compound  symmetry  case  functional  result
Y4C5  Pbam, No. 55  -  r²SCAN+rVV10  net magnetic moment 0.00 μB per atom
La2N2S  C2/c, No. 15  -  DFT-r2SCAN  volume 19.1 Å³ per atom
CsTaWN4  P-3, No. 147  -  r²SCAN+rVV10  formation energy -0.88 eV per atom
Rh2Pt8Si5  I4/mmm, No. 139  -  DFT-r2SCAN  formation energy -0.81 eV per atom
UB6O12  Pc, No. 7  -  DFT-r2SCAN  net magnetic moment 0.00 μB per atom
Fe4GaPb  Amm2, No. 38  -  DFT-r2SCAN  net magnetic moment 1.71 μB per atom
TlBaSnTaO6  F-43m, No. 216  -  DFT-HSE06  calculated least direct gap 3.28 eV; calculated band gap with spin-orbit coupling 3.25 eV; density 9.00 g/cm³; energy above competing phases 54 meV/atom
calcite-type iron borate  R-3c, No. 167  (10-14) surface plane  r²SCAN+U  surface energy 0.86 J/m²
CsRbGa2O(BO3)2  C222_1, No. 20  -  DFT-r2SCAN  calculated band gap 4.25 eV
FeCu2Al2  I4/mmm  no spin  DFT-r2SCAN  volume 11.9 Å³ per atom
Co4GeP3  P2_1/m, No. 11  -  DFT-r2SCAN  shear modulus 114 GPa; Young's modulus 287 GPa
C54 niobium disilicide  Fddd, No. 70  (001) surface plane, slab: large  RPBE  adsorption energy of H by RPBE -0.24 eV